DFT results

compound  space group  theory  result
hexagonal Y8AgIn3  P63mc, hexagonal  r²SCAN  mean Bader charge (Y) 1.27 e; mean Bader charge (Ag) -2.75 e; mean Bader charge (In) -2.46 e
orthorhombic Y4Ga2O9  Pbcn, orthorhombic  r²SCAN  electron mass (along c) 0.40 m_e; electron mass (along b) 0.41 m_e; electron mass (along a) 0.43 m_e
tetragonal HgMn(SCN)4  I-4, tetragonal  r²SCAN  electrons per atom (filled shells, Hg 5d) 10; band centre from the valence band top (filled shells, Hg 5d) -6.12 eV; electrons per atom (filled shells, Mn 3d) 5.2; band centre from the valence band top (filled shells, Mn 3d) -1.62 eV; electrons per atom (filled shells, C 2p) 2.1; band centre from the valence band top (filled shells, C 2p) -4.33 eV
C10H10N8Ni  P-1  r²SCAN+rVV10  volume 10.2 Å³ per atom
tetragonal Rb3Ag2Br7  I4/mmm, tetragonal  r²SCAN+rVV10  width of hyperbolic range 0.40 eV; mean interband ε2 from 800 to 2500 nm 5.8
hexagonal Y3PtGa3Si2  P-62m, hexagonal  r²SCAN  nearest neighbours (Ga–Si) 2.68 Å; nearest neighbours (Pt–Ga) 2.68 Å; nearest neighbours (Y–Pt) 2.87 Å
tetragonal La8Pd5Pt  I-4, tetragonal  r²SCAN  nearest neighbours (La–Pt) 2.90 Å; nearest neighbours (La–Pd) 2.92 Å
cubic Y2Rh6Si  Fm-3m, cubic  r²SCAN  shear modulus 53.8 GPa; Young's modulus 146 GPa; Poisson ratio 0.36; density 9.26 g/cm³; hydrostatic bulk modulus 176 GPa; universal anisotropy index 0.30